Crystal  System  Method  Remark  Quadrupole coupling C_Q of ²H [MHz]  Field-gradient asymmetry η
amorphous In-Ga-O with In:Ga = 1:2  H atom (neighbours Ga at 1.54 Å (which has 3 O); nearest O at 2.57 and 2.57 Å) at an O vacancy holding one H (charge -1; as H on metal; the missing O was bonded to 3 Ga; nearest metals Ga at 1.9 Å, Ga at 2.2 Å, Ga at 2.5 Å, Ga at 2.5 Å and Ga at 2.9 Å)  LAK on r2SCAN geometries  such values missed their lab check, which had only other elements; a learned potential made the glass; metals trap two of the electrons, and in HSE06 such forms are almost never as stable as charge +1; includes a lasting rearrangement of the glass  0.088  0.06
InGaZnO<sub>4</sub> (amorphous)  H atom (neighbours Zn at 1.64 Å (which has 3 O), In at 2.08 Å (6 O); nearest O at 2.41 and 2.65 Å) at an O vacancy with one H 4.2 Å away (charge -1; as H on metal; the missing O was bonded to 2 In, 1 Ga and 1 Zn; the metals nearest to the vacant site are In at 1.6 Å, In at 2.0 Å, Zn at 2.2 Å, Ga at 3.3 Å and Ga at 3.4 Å)  HSE06 on r2SCAN geometries  such values missed their lab check, which had only other elements; a learned potential made the glass; metals trap two of the electrons, and in HSE06 such forms are almost never as stable as charge +1  0.073  0.06
amorphous In-Ga oxide (In:Ga = 3:1)  H atom (neighbours In at 2.10 Å (which has 4 O), In at 2.16 Å (5 O), In at 2.26 Å (5 O); nearest O at 2.72 and 2.91 Å) at an O vacancy holding two H (charge +2; as one H on metal and a hydroxyl; the missing O was bonded to 4 In; nearest metals In at 2.2 Å, In at 2.2 Å, In at 2.2 Å, In at 2.7 Å and In at 3.8 Å)  HSE06 on r2SCAN geometries  such values missed their lab check, which had only other elements; a learned potential made the glass  -0.022  0.82